Crystal  Symmetry  Case  Theory  Remark  Principal ¹⁷O hyperfine value (smallest in size) [MHz]  Principal ¹⁷O hyperfine value (middle in size) [MHz]  Principal ¹⁷O hyperfine value (largest in size) [MHz]  Core-polarization part of the isotropic ¹⁷O hyperfine coupling [MHz]
β-Ga₂O₃  C2/m  pair made of a substitutional Al impurity at the Ga site and a substitutional Mg impurity at the Ga site (Al_{Ga}–Mg_{Ga}), charge 0, spin 1/2, on the Ga site with 6 O at a mean 2.00 Å and the Ga site with 6 O at a mean 2.00 Å, about C1 symmetry, nucleus: O with 1 Ga at 1.93 Å, 1 Al at 2.00 Å and 1 Mg at 2.17 Å, with the most spin  hybrid DFT (HSE06)  -  73.7  76.0  -307  108
HfO2  Pca21  C on O's site next to C on O's site, charge -1, spin 1/2, on the O site with 4 Hf at a mean 2.18 Å and the O site with 4 Hf at a mean 2.18 Å, about C1 symmetry, nucleus: O with 4 Hf at 2.12 to 2.22 Å, 2.83 Å from the atom with the most spin  hybrid DFT (HSE06)  the electron may be partly the host's own  -4.73  -4.85  -9.63  1.02
rutile SnO2  P42/mnm  Tc on Sn's site, charge 0, spin 3/2, about D2h symmetry, nucleus: O with 1 Tc at 2.02 Å and 2 Sn at 2.07 Å, 2.02 Å from the atom with the most spin, mean of 4 alike  hybrid DFT (HSE06)  -  1.27  4.79  -5.70  2.09
theta-Al₂O₃  -  pair made of a substitutional Ga impurity at the Al site and an O vacancy (Ga_{Al}–V_{O}), charge -1, spin 1/2, on the Al site with 4 O at a mean 1.77 Å and the O site with 3 Al at a mean 1.79 Å, about C1 symmetry, nucleus: O with 4 Al at 1.79 to 2.03 Å, 2.03 Å from the atom with the most spin  hybrid DFT (HSE06)  -  -58.1  -58.3  -74.8  3.35
MgO  Fm-3m  N on O's site next to Ti on Mg's site, charge +2, spin 1/2, about C2v symmetry, nucleus: O with 1 Ti at 2.01 Å and 5 Mg at 2.14 to 2.23 Å, 4.01 Å from the atom with the most spin  hybrid DFT (HSE06)  -  1.79  2.10  2.62  -0.28
rutile TiO2  P42/mnm  Tc on Ti's site, charge -2, spin 3/2, about Cs symmetry, nucleus: O with 2 Ti at 1.93 to 1.95 Å and 1 Tc at 2.00 Å, 2.0 Å from the atom with the most spin  hybrid DFT (HSE06)  this charge is never the stable one  -0.06  -0.21  3.64  1.30
cubic Y2O3  Ia-3  Al on Y's site next to N on O's site, charge 0, spin 1/2, on the Y site with 6 O at a mean 2.28 Å, about C1 symmetry, nucleus: O with 4 Y at 2.23 to 2.34 Å, 3.14 Å from the atom with the most spin  hybrid DFT (HSE06)  -  -3.05  -3.09  -12.5  2.47
InGaZnO₄  P2/m  substitutional Co impurity at the Ga site (Co_{Ga}), Ga and Zn ordered in rows, charge -1, spin 3/2, about Cs symmetry, nucleus: O with 1 Ga at 1.85 Å, 2 Zn at 1.96 Å and 1 Co at 2.26 Å, 2.26 Å from the atom with the most spin  hybrid DFT (HSE06)  -  -6.20  -6.22  -13.9  1.39
monoclinic ZrO₂  -  pair made of a substitutional Hf impurity at the Zr site and a substitutional Ti impurity at the Zr site (Hf_{Zr}–Ti_{Zr}), charge -1, spin 1/2, about C1 symmetry, nucleus: O with 3 Zr at 2.14 to 2.25 Å and 1 Ti at 2.20 Å, 2.2 Å from the atom with the most spin  hybrid DFT (HSE06)  -  -0.53  3.59  3.77  0.01
hafnon (HfSiO₄)  -  substitutional Mn impurity at the Hf site (Mn_{Hf}), charge +2, spin 5/2, about Cs symmetry, nucleus: O with 1 Si at 1.66 Å, 1 Mn at 1.85 Å and 1 Hf at 2.21 Å, 1.85 Å from the atom with the most spin  hybrid DFT (HSE06)  -  -1.01  -4.53  8.68  -1.82
bixbyite In₂O₃  -  pair made of a substitutional Sn impurity at the In site and a substitutional Zn impurity at the In site (Sn_{In}–Zn_{In}), charge +1, spin 1/2, on the In site with 6 O at a mean 2.19 Å and the In site with 6 O at a mean 2.19 Å, about C1 symmetry, nucleus: O with 4 In at 2.15 to 2.29 Å, 2.66 Å from the atom with the most spin  hybrid DFT (HSE06)  a lower, rearranged state exists  2.78  3.16  -43.2  13.2
hexagonal La₂O₃  -  pair made of a substitutional Al impurity at the La site and a substitutional Sr impurity at the La site (Al_{La}–Sr_{La}), charge 0, spin 1/2, about C1 symmetry, nucleus: O with 5 La at 2.63 to 2.79 Å and 3 O at 2.74 to 2.98 Å, with the most spin  hybrid DFT (HSE06)  a lower, rearranged state exists  74.2  75.0  -287  104
alpha-quartz SiO2  P3221  N on O's site next to interstitial Li, charge +1, spin 1/2, about C1 symmetry, nucleus: O with 2 Si at 1.59 to 1.62 Å, 2.71 Å from the atom with the most spin  hybrid DFT (HSE06)  -  -1.02  -1.29  -12.2  2.77
ordered Hf₀.₅Zr₀.₅O₂  Pc  pair made of a substitutional La impurity at the Hf site and a substitutional N impurity at the O site (La_{Hf}–N_{O}), polar orthorhombic phase, Hf and Zr in alternate (001) planes, charge +1, spin 1/2, on the O site with 2 Hf and 2 Zr at a mean 2.19 Å, about C1 symmetry, nucleus: O with 2 Hf at 2.03 to 2.21 Å and 1 Zr at 2.13 Å, 2.64 Å from the atom with the most spin  hybrid DFT (HSE06)  this charge is never the stable one  -1.38  -1.60  -15.1  3.53